compound & symmetry & case & functional & remark & isotropic ⁶⁹Ga hyperfine coupling a [MHz] & axial ⁶⁹Ga hyperfine coupling b (A∥ = a + 2b) [MHz] \\
\hline
GaN & - & O$_\text{i}$, charge -1, spin 1/2, about Cs symmetry, nucleus: Ga with 5 N at 1.97 to 2.27 Å, 2.27 Å from the atom with the most spin & r²SCAN on HSE06 geometries & this charge is never the stable one; the isotropic part lacks core polarization; in a test radical the isotropic part was over 25% off the all-electron value & -97.8 & 6.21 \\
β-Ga$_{2}$O$_{3}$ & #12 & Ni$_\text{Ga}$, charge -1, spin 1, on the Ga site with 6 O at a mean 2.00 Å, about Cs symmetry, nucleus: Ga with 6 O at 1.90 to 2.12 Å, 3.02 Å from the atom with the most spin, mean of 2 alike & r²SCAN on HSE06 geometries & the isotropic part lacks core polarization; in a test radical the isotropic part was over 25% off the all-electron value & -7.88 & 0.46 \\